Relaxed structures from a DFT study of these cases:
- a 2-atom Al cluster on TiN(111), with a full layer of NH in the places of the next N
- a single Al adatom on TiN(111), with a full layer of NH in the places of the next N
- a 3-atom Al cluster on TiN(111), with a full layer of NH in the places of the next N
- a 4-atom Al cluster on TiN(111), with a full layer of NH in the places of the next N
- a 5-atom Al cluster on TiN(111), with a full layer of NH in the places of the next N
- a 6-atom Al cluster on TiN(111), with a full layer of NH in the places of the next N

They can include metastable forms and reference structures, such as a clean host or a free molecule. Learned potentials proposed many of the starting structures, and made any amorphous part.

A slab (Al4H12N48O12Ti48), relaxed in RPBE with the first 48 atoms held:
124
Lattice="10.3475 0 0 -5.1737 8.9612 0 0 0 28.9" pbc="T T F"
O 1.725 0 2
O 6.898 0 2
O -0.862 1.494 2
O 4.311 1.494 2
O 1.725 2.987 2
O 6.898 2.987 2
O -0.862 4.481 2
O 4.311 4.481 2
O -3.449 5.974 2
O 1.725 5.974 2
O -0.862 7.468 2
O 4.311 7.468 2
Ti 3.449 0 2.95
Ti 8.623 0 2.95
Ti 0.862 1.494 2.95
Ti 6.036 1.494 2.95
Ti -1.725 2.987 2.95
Ti 3.449 2.987 2.95
Ti 0.862 4.481 2.95
Ti 6.036 4.481 2.95
Ti -1.725 5.974 2.95
Ti 3.449 5.974 2.95
Ti -4.312 7.468 2.95
Ti 0.862 7.468 2.95
N 0 0 4.17
N 5.174 0 4.17
N 2.587 1.494 4.17
N 7.761 1.494 4.17
N 0 2.987 4.17
N 5.174 2.987 4.17
N -2.587 4.481 4.17
N 2.587 4.481 4.17
N 0 5.974 4.17
N 5.174 5.974 4.17
N -2.587 7.468 4.17
N 2.587 7.468 4.17
Ti 1.725 0 5.389
Ti 6.898 0 5.389
Ti -0.862 1.494 5.389
Ti 4.311 1.494 5.389
Ti 1.725 2.987 5.389
Ti 6.898 2.987 5.389
Ti -0.862 4.481 5.389
Ti 4.311 4.481 5.389
Ti -3.449 5.974 5.389
Ti 1.725 5.974 5.389
Ti -0.862 7.468 5.389
Ti 4.311 7.468 5.389
N 3.445 0 6.648
N 0.854 1.493 6.65
N 6.041 1.494 6.644
N -1.722 2.991 6.648
N 3.454 2.981 6.65
N 3.452 5.971 6.648
N 0.86 7.472 6.644
N 3.447 8.958 6.644
N 0.866 4.488 6.65
N 6.045 4.479 6.651
N -1.728 5.983 6.651
N 6.03 7.46 6.651
Ti 5.172 0.014 7.888
Ti 2.567 1.485 7.905
Ti 7.774 1.488 7.888
Ti 0.002 3.009 7.906
Ti 5.196 2.991 7.902
Ti -2.557 4.495 7.912
Ti 2.605 4.468 7.906
Ti 5.171 5.941 7.911
Ti -0.014 5.991 7.902
Ti -2.614 7.487 7.912
Ti 2.575 7.46 7.888
Ti 5.166 8.94 7.902
N 6.898 0 9.117
N -0.849 1.507 9.127
N 4.293 1.499 9.127
N 1.725 2.987 9.125
N 6.907 2.995 9.123
N -0.871 4.496 9.144
N 4.329 4.481 9.144
N -3.449 5.974 9.134
N 1.73 5.957 9.127
N -0.873 7.472 9.123
N 4.314 7.456 9.122
N -3.458 8.946 9.144
Ti 8.586 0.011 10.321
Ti 0.854 1.473 10.272
Ti 6.046 1.457 10.321
Ti 3.472 2.99 10.272
Ti 8.558 2.979 10.34
Ti 0.848 4.499 10.273
Ti 6.042 4.484 10.349
Ti -1.73 5.978 10.349
Ti 3.474 6.035 10.34
Ti 0.89 7.495 10.322
Ti 6.035 7.461 10.349
Ti -1.685 8.91 10.34
N 5.174 0.008 11.499
N 7.767 1.489 11.499
N 2.581 7.465 11.499
N 0.072 0.014 11.629
N 5.126 3.043 11.63
N -0.024 5.905 11.63
N -2.457 4.476 11.694
N 5.104 5.864 11.694
N -2.648 7.583 11.694
N 2.57 1.552 11.752
N 0.06 2.973 11.752
N 2.544 4.436 11.752
H 3.484 1.471 12.22
H -0.468 2.222 12.22
H 2.158 5.269 12.22
H 5.526 2.409 12.332
H 0.326 6.568 12.332
H 4.497 8.947 12.331
H 7.173 4.445 12.428
H 5.437 6.501 12.427
H -2.262 6.977 12.427
H 7.679 1.475 12.518
H 2.618 7.548 12.518
H 0.056 8.899 12.518
Al 1.658 0.056 12.772
Al 4.296 4.396 12.772
Al -0.782 4.51 12.772
Al 1.725 2.987 12.891

A slab (Al4H12N48O12Ti48), relaxed in PBEsol with the first 48 atoms held:
124
Lattice="10.3475 0 0 -5.1737 8.9612 0 0 0 28.9" pbc="T T F"
O 1.725 0 2
O 6.898 0 2
O -0.862 1.494 2
O 4.311 1.494 2
O 1.725 2.987 2
O 6.898 2.987 2
O -0.862 4.481 2
O 4.311 4.481 2
O -3.449 5.974 2
O 1.725 5.974 2
O -0.862 7.468 2
O 4.311 7.468 2
Ti 3.449 0 2.95
Ti 8.623 0 2.95
Ti 0.862 1.494 2.95
Ti 6.036 1.494 2.95
Ti -1.725 2.987 2.95
Ti 3.449 2.987 2.95
Ti 0.862 4.481 2.95
Ti 6.036 4.481 2.95
Ti -1.725 5.974 2.95
Ti 3.449 5.974 2.95
Ti -4.312 7.468 2.95
Ti 0.862 7.468 2.95
N 0 0 4.17
N 5.174 0 4.17
N 2.587 1.494 4.17
N 7.761 1.494 4.17
N 0 2.987 4.17
N 5.174 2.987 4.17
N -2.587 4.481 4.17
N 2.587 4.481 4.17
N 0 5.974 4.17
N 5.174 5.974 4.17
N -2.587 7.468 4.17
N 2.587 7.468 4.17
Ti 1.725 0 5.389
Ti 6.898 0 5.389
Ti -0.862 1.494 5.389
Ti 4.311 1.494 5.389
Ti 1.725 2.987 5.389
Ti 6.898 2.987 5.389
Ti -0.862 4.481 5.389
Ti 4.311 4.481 5.389
Ti -3.449 5.974 5.389
Ti 1.725 5.974 5.389
Ti -0.862 7.468 5.389
Ti 4.311 7.468 5.389
N 3.446 -0.001 6.606
N 0.855 1.492 6.607
N 6.04 1.493 6.603
N -1.724 2.99 6.606
N 3.454 2.982 6.607
N 0.865 4.488 6.607
N 6.044 4.48 6.608
N -1.728 5.982 6.608
N 3.451 5.972 6.606
N 0.861 7.472 6.603
N 6.031 7.461 6.608
N 3.446 8.958 6.603
Ti 5.173 0.013 7.824
Ti 2.57 1.484 7.833
Ti 7.772 1.488 7.824
Ti 0 3.007 7.833
Ti 5.195 2.99 7.832
Ti -2.562 4.494 7.84
Ti 2.604 4.471 7.833
Ti 5.173 5.946 7.84
Ti -0.014 5.991 7.832
Ti -2.611 7.483 7.84
Ti 2.576 7.461 7.824
Ti 5.166 8.941 7.832
N 6.898 0 9.024
N -0.851 1.503 9.025
N 4.298 1.499 9.025
N 1.725 2.987 9.015
N 6.906 2.993 9.022
N -0.874 4.497 9.037
N 4.331 4.483 9.037
N -3.449 5.974 9.031
N 1.727 5.96 9.025
N -0.871 7.472 9.022
N 4.312 7.458 9.022
N -3.457 8.944 9.037
Ti 0.855 1.475 10.133
Ti 3.47 2.991 10.133
Ti 0.849 4.497 10.133
Ti 8.587 0.008 10.198
Ti 6.048 1.459 10.198
Ti 8.563 2.975 10.199
Ti 6.048 4.482 10.21
Ti -1.731 5.984 10.21
Ti 3.468 6.033 10.199
Ti 0.887 7.496 10.198
Ti 6.031 7.457 10.21
Ti -1.683 8.916 10.199
N 5.168 0.011 11.35
N 7.773 1.493 11.35
N 2.58 7.457 11.35
N 0.076 0.018 11.458
N 5.12 3.044 11.458
N -2.459 4.476 11.514
N -0.022 5.9 11.458
N 5.106 5.866 11.514
N -2.647 7.581 11.514
N 2.564 1.551 11.56
N 0.062 2.979 11.56
N 2.549 4.432 11.56
H 3.485 1.474 12.037
H -0.466 2.219 12.036
H 2.155 5.268 12.037
H 5.514 2.413 12.177
H 0.328 6.556 12.177
H 4.506 8.954 12.177
H 7.179 4.447 12.265
H 5.435 6.495 12.265
H -2.267 6.981 12.265
H 7.684 1.487 12.373
H 2.62 7.539 12.373
H 0.044 8.898 12.373
Al 1.666 0.054 12.561
Al 4.294 4.404 12.561
Al -0.786 4.504 12.561
Al 1.725 2.987 12.677

A slab (Al5H12N48O12Ti48, net moment 1.5 μB), relaxed in r2SCAN+rVV10 with the first 48 atoms held:
125
Lattice="10.3475 0 0 -5.1737 8.9612 0 0 0 28.9" pbc="T T F"
O 1.725 0 2
O 6.898 0 2
O -0.862 1.494 2
O 4.311 1.494 2
O 1.725 2.987 2
O 6.898 2.987 2
O -0.862 4.481 2
O 4.311 4.481 2
O -3.449 5.974 2
O 1.725 5.974 2
O -0.862 7.468 2
O 4.311 7.468 2
Ti 3.449 0 2.95
Ti 8.623 0 2.95
Ti 0.862 1.494 2.95
Ti 6.036 1.494 2.95
Ti -1.725 2.987 2.95
Ti 3.449 2.987 2.95
Ti 0.862 4.481 2.95
Ti 6.036 4.481 2.95
Ti -1.725 5.974 2.95
Ti 3.449 5.974 2.95
Ti -4.312 7.468 2.95
Ti 0.862 7.468 2.95
N 0 0 4.17
N 5.174 0 4.17
N 2.587 1.494 4.17
N 7.761 1.494 4.17
N 0 2.987 4.17
N 5.174 2.987 4.17
N -2.587 4.481 4.17
N 2.587 4.481 4.17
N 0 5.974 4.17
N 5.174 5.974 4.17
N -2.587 7.468 4.17
N 2.587 7.468 4.17
Ti 1.725 0 5.389
Ti 6.898 0 5.389
Ti -0.862 1.494 5.389
Ti 4.311 1.494 5.389
Ti 1.725 2.987 5.389
Ti 6.898 2.987 5.389
Ti -0.862 4.481 5.389
Ti 4.311 4.481 5.389
Ti -3.449 5.974 5.389
Ti 1.725 5.974 5.389
Ti -0.862 7.468 5.389
Ti 4.311 7.468 5.389
N 3.451 0.002 6.617
N 8.619 0 6.624
N 0.864 1.486 6.62
N 6.037 1.501 6.619
N -1.722 2.985 6.617
N 3.445 2.988 6.624
N 0.858 4.475 6.622
N 6.039 4.487 6.62
N -1.719 5.974 6.622
N 3.449 5.974 6.625
N -4.308 7.461 6.62
N 0.858 7.473 6.622
Ti 5.172 3.003 7.846
Ti 5.171 8.945 7.846
Ti 5.171 0.028 7.856
Ti 2.583 1.483 7.87
Ti 7.756 1.505 7.87
Ti -0.002 2.959 7.856
Ti -2.572 4.477 7.852
Ti 2.576 4.479 7.868
Ti 0.011 5.974 7.86
Ti 5.172 5.974 7.877
Ti -2.572 7.471 7.852
Ti 2.576 7.47 7.868
N 6.886 0.018 9.077
N 4.304 1.506 9.052
N 9.478 1.482 9.052
N 1.712 2.97 9.077
N 6.902 2.99 9.053
N -0.858 4.473 9.059
N 4.312 4.486 9.067
N -3.436 5.974 9.064
N 1.725 5.974 9.051
N -0.858 7.476 9.059
N 4.312 7.463 9.067
N -3.445 8.958 9.053
Ti 8.657 0.01 10.218
Ti 0.821 1.438 10.228
Ti 5.995 1.55 10.228
Ti -1.729 3.003 10.227
Ti 3.483 2.978 10.218
Ti 6.091 4.438 10.229
Ti 0.832 4.501 10.213
Ti 3.415 5.974 10.194
Ti 0.832 7.448 10.213
Ti -4.257 7.511 10.229
Ti -1.729 8.945 10.227
Ti -1.758 5.974 10.269
N -2.568 4.48 11.406
N -2.567 7.469 11.406
N 5.245 0.001 11.52
N 7.71 1.431 11.514
N 2.536 1.556 11.514
N 0.071 2.986 11.52
N 0.135 5.974 11.549
N 5.116 3.115 11.555
N 2.59 4.484 11.631
N 5.139 5.974 11.629
N 2.59 7.465 11.631
N 5.116 8.834 11.555
H 6.071 5.974 12.061
H -0.611 5.974 12.249
H 0.267 0.51 12.284
H 2.854 0.984 12.297
H 8.028 2.003 12.298
H 5.441 2.477 12.284
H -0.577 3.187 12.283
H -0.577 8.762 12.283
H 7.722 4.436 12.423
H -2.626 7.513 12.423
Al 6.887 0.016 12.452
Al 1.714 2.972 12.452
Al 4.283 4.51 12.618
Al 1.768 5.974 12.596
Al 4.283 7.438 12.619
H 6.8 0.17 14.025
H 1.627 2.816 14.025

A slab (Al6H12N48O12Ti48, net moment 1.4 μB), relaxed in r2SCAN+rVV10 with the first 48 atoms held:
126
Lattice="10.3475 0 0 -5.1737 8.9612 0 0 0 28.9" pbc="T T F"
O 1.725 0 2
O 6.898 0 2
O -0.862 1.494 2
O 4.311 1.494 2
O 1.725 2.987 2
O 6.898 2.987 2
O -0.862 4.481 2
O 4.311 4.481 2
O -3.449 5.974 2
O 1.725 5.974 2
O -0.862 7.468 2
O 4.311 7.468 2
Ti 3.449 0 2.95
Ti 8.623 0 2.95
Ti 0.862 1.494 2.95
Ti 6.036 1.494 2.95
Ti -1.725 2.987 2.95
Ti 3.449 2.987 2.95
Ti 0.862 4.481 2.95
Ti 6.036 4.481 2.95
Ti -1.725 5.974 2.95
Ti 3.449 5.974 2.95
Ti -4.312 7.468 2.95
Ti 0.862 7.468 2.95
N 0 0 4.17
N 5.174 0 4.17
N 2.587 1.494 4.17
N 7.761 1.494 4.17
N 0 2.987 4.17
N 5.174 2.987 4.17
N -2.587 4.481 4.17
N 2.587 4.481 4.17
N 0 5.974 4.17
N 5.174 5.974 4.17
N -2.587 7.468 4.17
N 2.587 7.468 4.17
Ti 1.725 0 5.389
Ti 6.898 0 5.389
Ti -0.862 1.494 5.389
Ti 4.311 1.494 5.389
Ti 1.725 2.987 5.389
Ti 6.898 2.987 5.389
Ti -0.862 4.481 5.389
Ti 4.311 4.481 5.389
Ti -3.449 5.974 5.389
Ti 1.725 5.974 5.389
Ti -0.862 7.468 5.389
Ti 4.311 7.468 5.389
N 3.449 0 6.618
N 8.618 0.002 6.624
N 0.861 1.492 6.623
N 6.035 1.496 6.623
N -1.724 2.987 6.618
N 3.445 2.986 6.624
N 0.863 4.476 6.624
N 6.04 4.484 6.624
N -1.722 5.974 6.623
N 3.449 5.974 6.624
N -4.308 7.465 6.624
N 0.863 7.473 6.624
Ti 5.171 2.993 7.849
Ti 0.006 5.974 7.849
Ti 5.171 8.956 7.849
Ti 5.165 0.013 7.865
Ti 2.58 1.48 7.866
Ti 7.754 1.507 7.866
Ti -0.008 2.974 7.866
Ti -2.571 4.48 7.865
Ti 2.586 4.478 7.873
Ti 5.177 5.974 7.873
Ti -2.572 7.469 7.866
Ti 2.585 7.47 7.873
N 6.887 0.02 9.078
N 4.304 1.498 9.055
N 9.478 1.489 9.055
N 1.713 2.968 9.078
N 6.898 2.996 9.055
N -0.855 4.476 9.055
N 4.31 4.484 9.052
N -3.427 5.974 9.078
N 1.728 5.974 9.052
N -0.855 7.472 9.055
N 4.31 7.465 9.051
N -3.449 8.952 9.055
Ti 3.449 0 10.206
Ti 8.656 0.012 10.216
Ti 0.825 1.429 10.234
Ti 5.999 1.558 10.234
Ti -1.725 2.987 10.206
Ti 3.482 2.975 10.216
Ti 6.03 4.446 10.216
Ti 0.835 4.503 10.216
Ti -1.65 5.974 10.234
Ti 3.449 5.974 10.211
Ti 0.835 7.446 10.216
Ti -4.317 7.502 10.216
N 5.237 0.004 11.522
N 7.725 1.441 11.522
N 2.551 1.547 11.522
N 0.064 2.983 11.522
N -2.615 4.538 11.522
N -2.615 7.411 11.522
N 5.103 3.11 11.559
N 2.586 4.48 11.618
N 0.142 5.974 11.559
N 5.175 5.974 11.618
N 2.586 7.469 11.618
N 5.103 8.838 11.559
H 0.281 0.487 12.298
H 2.983 1.109 12.337
H 8.156 1.879 12.337
H 5.455 2.5 12.297
H -0.531 3.138 12.337
H 7.896 3.946 12.337
H -0.562 5.974 12.297
H -2.451 8.003 12.337
H -0.531 8.811 12.337
Al 6.891 0.013 12.441
Al 1.717 2.974 12.441
Al -3.434 5.974 12.441
Al 4.279 4.538 12.6
Al 1.79 5.974 12.6
Al 4.278 7.411 12.6
H 6.803 0.166 14.013
H 1.629 2.821 14.013
H -3.257 5.975 14.013
